Computed values

Calculations on D022 VNi3 with r2SCAN yield a highest phonon frequency of 298 cm-1, a mean phonon frequency of 213 cm-1, a Debye temperature of the mean phonon frequency of 408 K, a widest phonon gap of 0 cm-1, a zero point energy of 39.5 meV/atom and an isochoric specific heat at 298 K of 0.401 J/(g K). With r2SCAN, we obtain for Ge2P2S6 (P21/c, no. 14) a highest phonon frequency of 588 cm-1, a highest longitudinal phonon frequency at gamma of 588 cm-1, a mean phonon frequency of 245 cm-1, a Debye temperature of the mean phonon frequency of 470 K, a widest phonon gap of 94 cm-1 and a zero point energy of 45.6 meV/atom. Calculations on LiSrBi (Pnma, no. 62) with r2SCAN+rVV10 yield a highest phonon frequency of 337 cm-1, a highest longitudinal phonon frequency at gamma of 331 cm-1, a mean phonon frequency of 150 cm-1, a Debye temperature of the mean phonon frequency of 288 K, a widest phonon gap of 74 cm-1 and a zero point energy of 27.9 meV/atom. Calculations on BiAuOTe (P4/nmm) with r2SCAN (remark: has imaginary modes; may be too low, without LO-TO splitting) yield a highest phonon frequency of 440 cm-1. With r2SCAN+U, we obtain for Bi2NiAlO6 (R3, no. 146) (remark: may be too low, without LO-TO splitting) a highest phonon frequency of 645 cm-1. Calculations on Ba2Ag(PO4)2 (C2/m) with r2SCAN yield a highest phonon frequency of 1135 cm-1, a highest longitudinal phonon frequency at gamma of 1125 cm-1, a mean phonon frequency of 416 cm-1, a Debye temperature of the mean phonon frequency of 797 K, a widest phonon gap of 297 cm-1 and a zero point energy of 77.3 meV/atom. With r2SCAN, we obtain for Ba3P14 (P21/c, no. 14) a highest phonon frequency of 466 cm-1, a mean phonon frequency of 239 cm-1, a Debye temperature of the mean phonon frequency of 458 K, a widest phonon gap of 88 cm-1, a zero point energy of 44.4 meV/atom and an isochoric specific heat at 298 K of 0.436 J/(g K). Calculations on Tl2Sc2TeS6 (C2/m, no. 12) with r2SCAN+rVV10 yield a highest phonon frequency of 350 cm-1, a highest longitudinal phonon frequency at gamma of 350 cm-1, a mean phonon frequency of 173 cm-1, a Debye temperature of the mean phonon frequency of 331 K, a widest phonon gap of 0 cm-1 and a zero point energy of 32.1 meV/atom. With r2SCAN+rVV10, we obtain for SrMo2O5(SeO3)2 (P-1) a highest phonon frequency of 993 cm-1, a highest longitudinal phonon frequency at gamma of 991 cm-1, a mean phonon frequency of 380 cm-1, a Debye temperature of the mean phonon frequency of 730 K, a widest phonon gap of 54 cm-1 and a zero point energy of 70.7 meV/atom. Calculations on Sr3MnAs3 (Pnma, no. 62) with r2SCAN+rVV10 yield a highest phonon frequency of 218 cm-1, a mean phonon frequency of 127 cm-1, a Debye temperature of the mean phonon frequency of 243 K, a widest phonon gap of 11 cm-1, a zero point energy of 23.5 meV/atom and an isochoric specific heat at 298 K of 0.311 J/(g K). Calculations on α-Al4SiC4 with r2SCAN yield a highest phonon frequency of 917 cm-1, a mean phonon frequency of 500 cm-1, a Debye temperature of the mean phonon frequency of 958 K, a widest phonon gap of 29 cm-1, a zero point energy of 92.9 meV/atom and an isochoric specific heat at 298 K of 0.770 J/(g K). With r2SCAN, we obtain for Li3BP2O8 (P-1, no. 2) a highest phonon frequency of 1271 cm-1, a highest longitudinal phonon frequency at gamma of 1271 cm-1, a mean phonon frequency of 546 cm-1, a Debye temperature of the mean phonon frequency of 1047 K, a widest phonon gap of 124 cm-1 and a zero point energy of 101.5 meV/atom. Calculations on CoAsO4 (I41md, no. 109) with r2SCAN+U yield a highest phonon frequency of 859 cm-1, a mean phonon frequency of 474 cm-1, a Debye temperature of the mean phonon frequency of 909 K, a widest phonon gap of 80 cm-1, a zero point energy of 88.1 meV/atom and an isochoric specific heat at 298 K of 0.496 J/(g K). Calculations on CaRuF6 (P312) with r2SCAN yield a highest phonon frequency of 671 cm-1, a mean phonon frequency of 278 cm-1, a Debye temperature of the mean phonon frequency of 534 K, a widest phonon gap of 94 cm-1, a zero point energy of 51.8 meV/atom and an isochoric specific heat at 298 K of 0.654 J/(g K). Calculations on CuPt3O8 (R-3m, no. 166) with r2SCAN+rVV10 (remark: may be too low, without LO-TO splitting) yield a highest phonon frequency of 632 cm-1. Calculations on SrCaSeS (R3m, no. 160) with r2SCAN+rVV10 yield a highest phonon frequency of 300 cm-1, a highest longitudinal phonon frequency at gamma of 300 cm-1, a mean phonon frequency of 159 cm-1, a Debye temperature of the mean phonon frequency of 305 K, a widest phonon gap of 0 cm-1 and a zero point energy of 29.6 meV/atom.